Calculated properties

r²SCAN run on TiMoGe2Si2 (F222) finished: bulk modulus = 154 GPa
MACE-MPA-0 (machine-learned potential) run on CO₂-V finished: shear modulus (Hill average) = 120.8 GPa, Young's modulus (Hill average) = 277.4 GPa, elastic constant C11 = 269.1 GPa, elastic constant C12 = -23.42 GPa, elastic constant C13 = 117.8 GPa, elastic constant C33 = 295.1 GPa; vs expt.: CO2 (solid, Pa-3): Young's modulus 13.12 GPa (80 K)
HSE06+D3 run on Bi₃SbSeTe₅ (Pm, no. 6) finished: shortest distance from Sb to its first shell of neighbours = 2.936 Å, longest distance from Sb to its first shell of neighbours = 3.169 Å
rev-vdW-DF2 run on Co₂CuAl (P4/mmm, no. 123) finished: density of states within about 0.2 eV of the Fermi level = 1.142 states/eV per atom, mean Fermi velocity = 2.133 10⁵ m/s, spin polarisation near the Fermi level = -69.36 %, largest spin moment on one atom = 0.925 μB
PBEsol run on YPd₂Bi (Pm3̄m, no. 221) (remark: doubtful) finished: density of states within about 0.4 eV of the Fermi level = 0.364 states/eV per atom
r²SCAN run on Cu3Au-type TaIr₃ finished: formation energy = -0.74 eV/atom
rVV10 run on Ti₂ZrMoS₈ (P2/m, no. 10) finished: lattice constant a = 6.030 Å, lattice constant b = 3.466 Å, lattice constant c = 11.56 Å, density = 3.708 g/cm³, mean distance to the nearest neighbour = 2.467 Å, β of the conventional cell = 90.17 °
HISS+SOC run on C₁₂H₃₀I₄N₂ (C2/m, no. 12), under 6 GPa finished: calculated smallest direct gap = 3.063 eV
HSEsol run on Sr₃Fe₂O₄Cl₂ (I4/mmm, no. 139) finished: volume = 15.6 Å³/atom
BEEF-vdW run on BeNa₂SiTeSe₃ (P1, no. 1) (remark: doubtful) finished: mean electron effective mass = 1.16 m_e
WC run on Ti₂FeIr (P4/mmm, no. 123) finished: volume = 13.6 Å³/atom
PBEsol+DMFT run on W₂VS₃Se₃ (Cm, no. 8), (100) plane strained biaxially by +1.5% finished: calculated band gap = 0.00 eV
MS1 run on Ca4LiSn2 (R-3m) (remark: doubtful: it includes the strain energy of another functional's geometry) finished: formation energy = -0.54 eV/atom
PBEsol run on Ni3In2Se2 (R-3m), +0.5% uniaxial strain along [1-100] finished: mean transverse strain = -0.164 %
r²SCAN run on ordered Sn₀.₈Ge₀.₂Te (I4, no. 79), (001) plane strained biaxially by +3% finished: lattice constant a = 10.26 Å, lattice constant c = 6.373 Å, density = 5.869 g/cm³, mean distance to the nearest neighbour = 2.946 Å, shortest distance from Te to its first shell of neighbours = 2.756 Å, longest distance from Te to its first shell of neighbours = 3.617 Å
PBEsol run on Pb₃Zn₄Te₇ (Cm, no. 8) finished: mean electron effective mass = 0.63 m_e